DFT results

amorphous SiO2 (OH/Si = 1/6, modeled as Si36O75H6), reaction Si-O + NH3 → Si-NH2 + H-O of one molecule with one Si-O bond, for cleavage of one 1.64 Å bond selected for a low transition-state energy, where the attacked Si has 4 O neighbors and the departing O has 2 Si neighbors, with an Si–O–Si angle of 120° by r²SCAN+rVV10 (remark: this method missed its lab check on reaction energies; the glass is a bond-switching model) → ΔrG at 25 °C and gas partial pressures of 1 bar each 0.51 eV, ΔrG at 400 °C and gas partial pressures of 1 bar each 1.13 eV, ΔrG at 900 °C and gas partial pressures of 1 bar each 1.92 eV
La2Si2O7 glass, reaction La-O + H2O → La-OH + H-O of one molecule with one La-O bond, one scissile bond of 2.75 Å picked for a low-energy TS, attacked La centre bearing 8 O, departing O bearing 1 Si and 2 La at 92° and 98° to the scissile bond by r²SCAN+rVV10 (remark: this method missed its lab check on reaction energies; a learned potential made the glass; other bonds change too; the search is unsure in glasses with a metal; the attacked bond doesn't fully break; the product is barely a minimum) → ΔrG at 25 °C and gas partial pressures of 1 bar each -0.29 eV, ΔrG at 400 °C and gas partial pressures of 1 bar each 0.34 eV, ΔrG at 900 °C and gas partial pressures of 1 bar each 1.14 eV
hydrogenated amorphous silicon carbon nitride (SiCN:H) with 39 at.% H (model composition Si36N22C28H54), reaction Si-CH3 + HBr → Si-Br + CH4 of one molecule with one Si-CH3 bond, at one 1.87 Å bond taken as typical, where the attacked silicon bonds to 1 H and 3 C and the departing carbon to 3 H and 1 Si, making angles of 105°, 113° and 114° with the bond by r²SCAN+rVV10 (remark: this method missed its lab check on reaction energies; the glass is a bond-switching model) → reaction free energy (25 °C, 1 bar of each gas, by-product in the gas phase) -1.11 eV, reaction free energy (400 °C, 1 bar of each gas, by-product in the gas phase) -1.08 eV, reaction free energy (900 °C, 1 bar of each gas, by-product in the gas phase) -1.02 eV
amorphous hydrogenated silicon nitride (SiN:H) with 20 atomic percent hydrogen (simulation cell Si44N62H26), reaction Si-H + HBr → Si-Br + H2 of one molecule with one Si-H bond, at one bond of length 1.48 Å chosen for a low saddle-point energy, nearest-neighbour distances of the attacked Si 1.48 Å (H) and 1.72, 1.73, 1.75 Å (N), leaving H coordinated to 1 Si by r²SCAN+rVV10 (remark: this method missed its lab check on reaction energies; the glass is a bond-switching model) → reaction free energy (25 °C, 1 bar of each gas, by-product in the gas phase) -0.78 eV, reaction free energy (400 °C, 1 bar of each gas, by-product in the gas phase) -0.68 eV, reaction free energy (900 °C, 1 bar of each gas, by-product in the gas phase) -0.57 eV
HfAl2O5 glass, reaction Al-O + HF → Al-F + H-O of one molecule with one Al-O bond, one representative bond, d(Al–O) = 1.82 Å, forming ∠Al–O–Al = 98° and 132°, attacked Al bound to 5 O, leaving O to 3 Al by r²SCAN+rVV10 (remark: this method missed its lab check on reaction energies; a learned potential made the glass; other bonds change too; the search is unsure in glasses with a metal; the molecule splits at another bond first; the attacked bond doesn't fully break) → ΔrG at 25 °C and gas partial pressures of 1 bar each 0.20 eV, ΔrG at 400 °C and gas partial pressures of 1 bar each 0.81 eV, ΔrG at 900 °C and gas partial pressures of 1 bar each 1.61 eV
hydrogenated a-SiC containing 42 atom % H (Si40C44H60 supercell), reaction Si-CH3 + HF → Si-F + CH4 of one molecule with one Si-CH3 bond, one representative site: d(Si–C) = 1.86 Å, attacked Si neighbors 4 C, leaving C neighbors 3 H + 1 Si, ∠Si–C–X = 107°, 113°, 114° from this bond by r²SCAN+rVV10 (remark: this method missed its lab check on reaction energies; the glass is a bond-switching model) → reaction free energy (25 °C, 1 bar of each gas, by-product in the gas phase) -1.61 eV, reaction free energy (400 °C, 1 bar of each gas, by-product in the gas phase) -1.59 eV, reaction free energy (900 °C, 1 bar of each gas, by-product in the gas phase) -1.52 eV
organosilicate glass (SiCOH) with one methyl group to each Si (modelled as Si22C22O33H66), reaction Si-O + HCl → Si-Cl + H-O of one molecule with one Si-O bond, at one 1.64 Å bond picked for a low transition state, with the attacked Si bonded to O at 1.61, O at 1.64, O at 1.64 and C at 1.84 Å, and the leaving O to 2 Si at an angle of 127° to the bond by r²SCAN+rVV10 (remark: this method missed its lab check on reaction energies; the glass is a bond-switching model) → ΔrG at 25 °C and gas partial pressures of 1 bar each 0.66 eV, ΔrG at 400 °C and gas partial pressures of 1 bar each 1.20 eV, ΔrG at 900 °C and gas partial pressures of 1 bar each 1.88 eV
InGaZnO4 glass, reaction Zn-O + HF → Zn-F + H-O of one molecule with one Zn-O bond, one representative 2.08 Å bond forming angles of 86°, 110° and 116° at O, with 5 O ligands on the attacked Zn and 3 Zn and 1 In on the leaving O by r²SCAN+rVV10 (remark: this method missed its lab check on reaction energies; a learned potential made the glass; other bonds change too; the search is unsure in glasses with a metal; the molecule falls apart with no barrier) → ΔrG at 25 °C and gas partial pressures of 1 bar each -0.01 eV, ΔrG at 400 °C and gas partial pressures of 1 bar each 0.56 eV, ΔrG at 900 °C and gas partial pressures of 1 bar each 1.28 eV
amorphous SiOCN with 11% H (modelled as Si40O40N18C10H14), reaction Si-C + HF → Si-F + H-C of one molecule with one Si-C bond, at one 1.84 Å bond picked for a low transition state, with the attacked Si bonded to 2 O, 1 N and 1 C, and the leaving C to 4 Si at angles of 96°, 103° and 119° to the bond by r²SCAN+rVV10 (remark: this method missed its lab check on reaction energies; the glass is a bond-switching model) → ΔrG at 25 °C and gas partial pressures of 1 bar each -0.83 eV, ΔrG at 400 °C and gas partial pressures of 1 bar each -0.24 eV, ΔrG at 900 °C and gas partial pressures of 1 bar each 0.54 eV
Al2O3 glass, reaction Al-O + HBr → Al-Br + H-O of one molecule with one Al-O bond, for a single typical 1.91 Å bond, target Al 5-fold coordinated by O, leaving O 4-fold by Al at 91°, 92° and 156° to the bond by r²SCAN+rVV10 (remark: this method missed its lab check on reaction energies; a learned potential made the glass; other bonds change too; the search is unsure in glasses with a metal; the molecule falls apart with no barrier; the attacked bond doesn't fully break) → ΔrG at 25 °C and gas partial pressures of 1 bar each 3.67 eV, ΔrG at 400 °C and gas partial pressures of 1 bar each 4.30 eV, ΔrG at 900 °C and gas partial pressures of 1 bar each 5.11 eV
organosilicate glass (SiCOH) with CH3/Si = 2/3 (Si27C18O45H54 model), reaction Si-CH3 + CH3OH → Si-OCH3 + CH4 of one molecule with one Si-CH3 bond, scission of a representative 1.85 Å bond, with 3 O and 1 C around the attacked silicon and 3 H and 1 Si around the leaving carbon, whose other bonds lie 111°, 111° and 111° from it by r²SCAN+rVV10 (remark: this method missed its lab check on reaction energies; the glass is a bond-switching model) → reaction free energy (25 °C, 1 bar of each gas, by-product in the gas phase) -1.19 eV, reaction free energy (400 °C, 1 bar of each gas, by-product in the gas phase) -1.10 eV, reaction free energy (900 °C, 1 bar of each gas, by-product in the gas phase) -0.96 eV
amorphous SnO2, reaction Sn-O + HF → Sn-F + H-O of one molecule with one Sn-O bond, at one 2.02 Å bond picked as typical, with the attacked Sn bonded to 6 O, and the leaving O to 3 Sn at angles of 123° and 139° to the bond by r²SCAN+rVV10 (remark: this method missed its lab check on reaction energies; a learned potential made the glass; other bonds change too; the search is unsure in glasses with a metal; the molecule splits at another bond first; the attacked bond doesn't fully break) → ΔrG at 25 °C and gas partial pressures of 1 bar each 0.46 eV, ΔrG at 400 °C and gas partial pressures of 1 bar each 1.07 eV, ΔrG at 900 °C and gas partial pressures of 1 bar each 1.86 eV
amorphous Si40O70 (SiOₓ, x = 1.75), reaction Si-Si + HF → Si-F + H-Si of one molecule with one Si-Si bond, at one 2.35 Å bond picked for a low product, with the attacked Si bonded to 3 O and 1 Si, and the leaving Si to 3 O and 1 Si at angles of 106°, 111° and 113° to the bond by r²SCAN+rVV10 (remark: this method missed its lab check on reaction energies; the glass is a bond-switching model) → ΔrG at 25 °C and gas partial pressures of 1 bar each -1.48 eV, ΔrG at 400 °C and gas partial pressures of 1 bar each -0.88 eV, ΔrG at 900 °C and gas partial pressures of 1 bar each -0.11 eV
HfO2 glass, reaction Hf-O + HBr → Hf-Br + H-O of one molecule with one Hf-O bond, for cleavage of one 1.92 Å bond selected for a low transition-state energy, where the attacked Hf has 7 O neighbors and the departing O has 2 Hf neighbors, with an Hf–O–Hf angle of 113° by r²SCAN+rVV10 (remark: this method missed its lab check on reaction energies; a learned potential made the glass; other bonds change too; the search is unsure in glasses with a metal; the molecule falls apart with no barrier; the attacked bond doesn't fully break) → ΔrG at 25 °C and gas partial pressures of 1 bar each 0.40 eV, ΔrG at 400 °C and gas partial pressures of 1 bar each 1.01 eV, ΔrG at 900 °C and gas partial pressures of 1 bar each 1.79 eV
amorphous SrTiO3, reaction Sr-O + H2O → Sr-OH + H-O of one molecule with one Sr-O bond, at one 2.65 Å bond picked as typical, with the attacked Sr bonded to 7 O, and the leaving O to 1 Ti and 3 Sr at angles of 101°, 116° and 125° to the bond by r²SCAN+rVV10 (remark: this method missed its lab check on reaction energies; a learned potential made the glass; other bonds change too; the search is unsure in glasses with a metal) → ΔrG at 25 °C and gas partial pressures of 1 bar each -0.01 eV, ΔrG at 400 °C and gas partial pressures of 1 bar each 0.62 eV, ΔrG at 900 °C and gas partial pressures of 1 bar each 1.40 eV
sp²-bonded a-BN, reaction B-N + NH3 → B-NH2 + H-N of one molecule with one B-N bond, one representative bond, d(B–N) = 1.5 Å, forming ∠B–N–B = 114° and 115°, attacked B bound to 3 N, leaving N to 3 B by r²SCAN+rVV10 (remark: this method missed its lab check on reaction energies; the glass is a bond-switching model; other bonds change too) → ΔrG at 25 °C and gas partial pressures of 1 bar each 0.03 eV, ΔrG at 400 °C and gas partial pressures of 1 bar each 0.72 eV, ΔrG at 900 °C and gas partial pressures of 1 bar each 1.62 eV
fluorosilicate glass (SiOF) with 7% F (modelled as Si36F8O68), reaction Si-F + HBr → Si-Br + HF of one molecule with one Si-F bond, at one 1.58 Å bond picked as typical, with the attacked Si bonded to F at 1.58, O at 1.60, O at 1.62 and O at 1.62 Å, and the leaving F to 1 Si by r²SCAN+rVV10 (remark: this method missed its lab check on reaction energies; the glass is a bond-switching model) → reaction free energy (25 °C, 1 bar of each gas, by-product in the gas phase) 0.88 eV, reaction free energy (400 °C, 1 bar of each gas, by-product in the gas phase) 0.89 eV, reaction free energy (900 °C, 1 bar of each gas, by-product in the gas phase) 0.89 eV
amorphous SiBCN with 8% H (modelled as Si28B24N54C8H10), reaction Si-N + H2 → Si-H + H-N of one molecule with one Si-N bond, at one 1.74 Å bond picked as typical, with the attacked Si bonded to 4 N, and the leaving N to 1 B and 2 Si at angles of 116° and 121° to the bond by r²SCAN+rVV10 (remark: this method missed its lab check on reaction energies; the glass is a bond-switching model; other bonds change too; this glass's gap and easiest reactions may be those of defects; the attacked bond doesn't fully break) → ΔrG at 25 °C and gas partial pressures of 1 bar each 2.09 eV, ΔrG at 400 °C and gas partial pressures of 1 bar each 2.61 eV, ΔrG at 900 °C and gas partial pressures of 1 bar each 3.31 eV
Y2Si2O7 glass, reaction Y-O + H2O → Y-OH + H-O of one molecule with one Y-O bond, attack at the Y of one YO7 unit, on a typical 2.37 Å bond whose leaving O is linked to 1 Si and 2 Y at 87° and 129° to it by r²SCAN+rVV10 (remark: this method missed its lab check on reaction energies; a learned potential made the glass; other bonds change too; the search is unsure in glasses with a metal; the attacked bond doesn't fully break) → ΔrG at 25 °C and gas partial pressures of 1 bar each 0.51 eV, ΔrG at 400 °C and gas partial pressures of 1 bar each 1.16 eV, ΔrG at 900 °C and gas partial pressures of 1 bar each 1.99 eV
amorphous silicon oxycarbide with 9% C and no H (modelled as Si42C10O64), reaction Si-C + HF → Si-F + H-C of one molecule with one Si-C bond, at one 1.89 Å bond picked as typical, with the attacked Si bonded to 2 O and 2 C, and the leaving C to 4 Si at angles of 84°, 103° and 112° to the bond by r²SCAN+rVV10 (remark: this method missed its lab check on reaction energies; the glass is a bond-switching model) → ΔrG at 25 °C and gas partial pressures of 1 bar each 0.06 eV, ΔrG at 400 °C and gas partial pressures of 1 bar each 0.68 eV, ΔrG at 900 °C and gas partial pressures of 1 bar each 1.48 eV
Hf2Si2O5N2 glass, reaction Si-N + HF → Si-F + H-N of one molecule with one Si-N bond, at one 1.78 Å bond picked for a low transition state and for a low product, with the attacked Si bonded to 3 O and 1 N, and the leaving N to 3 Si at angles of 116° and 120° to the bond by r²SCAN+rVV10 (remark: this method missed its lab check on reaction energies; a learned potential made the glass; the search is unsure in glasses with a metal; the molecule splits at another bond first) → ΔrG at 25 °C and gas partial pressures of 1 bar each -2.06 eV, ΔrG at 400 °C and gas partial pressures of 1 bar each -1.47 eV, ΔrG at 900 °C and gas partial pressures of 1 bar each -0.71 eV
PSG with a cation fraction P/(P + Si) of 1/9 (model Si32P4O74), reaction Si-O + NH3 → Si-NH2 + H-O of one molecule with one Si-O bond, one typical bond, r = 1.6 Å, θ(Si–O–Si) = 161°, nearest neighbors of attacked Si: 4 O, of leaving O: 2 Si by r²SCAN+rVV10 (remark: this method missed its lab check on reaction energies; the glass is a bond-switching model; other bonds change too; the attacked bond doesn't fully break) → ΔrG at 25 °C and gas partial pressures of 1 bar each 1.33 eV, ΔrG at 400 °C and gas partial pressures of 1 bar each 1.98 eV, ΔrG at 900 °C and gas partial pressures of 1 bar each 2.81 eV
Si32C16O48H32 model of organosilicate glass (SiCOH) in which one bridge in four is CH2, reaction Si-O + H2 → Si-H + H-O of one molecule with one Si-O bond, representative scissile bond of 1.62 Å, attacked Si center bearing 3 O and 1 C, departing O 2-fold coordinated by Si with a bond angle of 138° by r²SCAN+rVV10 (remark: this method missed its lab check on reaction energies; the glass is a bond-switching model) → ΔrG at 25 °C and gas partial pressures of 1 bar each 2.54 eV, ΔrG at 400 °C and gas partial pressures of 1 bar each 3.03 eV, ΔrG at 900 °C and gas partial pressures of 1 bar each 3.69 eV
Si3N4 glass, reaction Si-N + HF → Si-F + H-N of one molecule with one Si-N bond, for one 1.78 Å Si–N bond chosen for its low-energy transition state, attacked Si coordinated by 4 N, leaving N by 3 Si, Si–N–Si angles 116° and 125° to that bond by r²SCAN+rVV10 (remark: this method missed its lab check on reaction energies; a learned potential made the glass; the attacked bond doesn't fully break) → ΔrG at 25 °C and gas partial pressures of 1 bar each 0.13 eV, ΔrG at 400 °C and gas partial pressures of 1 bar each 0.72 eV, ΔrG at 900 °C and gas partial pressures of 1 bar each 1.50 eV
SiO2 glass, reaction Si-O + H2 → Si-H + H-O of one molecule with one Si-O bond, one typical bond, r = 1.62 Å, θ(Si–O–Si) = 139°, nearest neighbors of attacked Si: 4 O, of leaving O: 2 Si by r²SCAN+rVV10 (remark: this method missed its lab check on reaction energies; a learned potential made the glass) → ΔrG at 25 °C and gas partial pressures of 1 bar each 2.09 eV, ΔrG at 400 °C and gas partial pressures of 1 bar each 2.57 eV, ΔrG at 900 °C and gas partial pressures of 1 bar each 3.21 eV
Si4O5N2 glass, reaction Si-N + HF → Si-F + H-N of one molecule with one Si-N bond, one typical 1.73 Å Si–N bond, bonded neighbours: 2 O and 2 N for the target Si, 3 Si for the outgoing N, whose back-bonds lie at 107° and 129° to the bond by r²SCAN+rVV10 (remark: this method missed its lab check on reaction energies; a learned potential made the glass; the attacked bond doesn't fully break) → ΔrG at 25 °C and gas partial pressures of 1 bar each 0.84 eV, ΔrG at 400 °C and gas partial pressures of 1 bar each 1.44 eV, ΔrG at 900 °C and gas partial pressures of 1 bar each 2.22 eV